{"compound": "ThOHI", "space_group": "R-3m", "method": "B1WC", "calculated minimum vertical band gap [eV]": 4.286}
{"compound": "Sn2SiC", "space_group": "P3m1", "method": "DFT-PBEsol", "remark": "without LO-TO splitting", "highest phonon wavenumber at q = 0 (without LO–TO splitting) [cm⁻¹]": 534}
{"compound": "ordered Sr0.5Ca0.5Ir2Ge2", "space_group": "Cmmm", "system": "under biaxial strain of +1.5% in the (001) plane", "method": "BEEF-vdW", "atomic volume [A^3/atom]": 20}
{"compound": "PbTe", "space_group": "P63/mmc", "system": "-1.2% biaxial strain in the (11-20) plane", "method": "rev-vdW-DF2", "strain energy E_s [meV/atom]": 1.862, "average in-plane stress (σ_xx + σ_yy)/2 (tensile > 0) [GPa]": -0.631}
{"compound": "Fr2RbBiH6", "space_group": "Fm-3m", "method": "DFT-HSE06", "calculated bandgap [eV]": 2.4}
{"compound": "Ti3Ge5As", "space_group": "C2", "method": "DFT-PBEsol", "Θ_D (elastic) [K]": 502.0}
{"compound": "Sr2Cd4AlInSi2", "space_group": "C2", "system": "on the lattice of Sr2Zn4AlInSi2", "method": "DFT (LDA)", "calculated bandgap [eV]": 0.0}
{"compound": "MgGa2Se4", "space_group": "I-4", "method": "DFT-PBEsol", "direction-averaged hole mass m_h (harmonic mean) [m_0]": 0.379, "arithmetic mean of the Voigt and Reuss shear moduli [GPa]": 19.11, "isotropic Young's modulus in the Voigt–Reuss–Hill (VRH) scheme [GPa]": 48.63, "elastic stiffness c11 [GPa]": 50.96, "elastic stiffness c12 [GPa]": 22.06}